Calculated properties

amorphous form of InGaZnO4, Zn atom (bonded to 4 O; 3.91 Å from the defect) at an O vacancy holding one H (charge -1; as H on metal; the missing O was bonded to 3 In and 1 Ga; nearest metals In at 1.6 Å, In at 1.8 Å, In at 2.2 Å, Zn at 3.5 Å and Ga at 3.6 Å) by r2SCAN (remark: not checked against measurements; a learned potential made the glass; metals trap two of the electrons, and in HSE06 such forms are almost never as stable as charge +1; without the cell's charged background, about 0.2 eV higher per unit of positive charge; with the core hole its sign may differ) → Zn 1s XPS binding energy shift (initial-state approximation) referenced to the mean of all Zn sites in the defect-free film -0.09 eV, initial-state Zn 1s core-level binding energy shift relative to the same atom in the defect-free structure -0.10 eV
α-cristobalite SiO2(101) with 4.9 single silanols per nm², Si atom (in C2H8NSi; bonded to 2 H and N, and to O of the surface) of the adsorbed product of the step O-SiH(NMe2)2* → O-SiH2(NMe2)* + MeN=CH2 (earlier: SiH(NMe2)3 binds at O-H and loses NMe2 as HNMe2), coverage 0.61 per nm² by r²SCAN+rVV10 (remark: the product may have lower forms) → d(Si–H) 1.48 Å, d(Si–N) 1.74 Å, Si–O bond length to the surface 1.63 Å, z − z(top heavy atom of the adsorbate-free surface) 1.6 Å